At the ωB97X-D3(BJ) level, gaseous W(CO)4(thf)⁻ (doublet, anion of: tetracarbonyl(tetrahydrofuran)tungsten) shows a largest C-W-O angle of 176 degrees.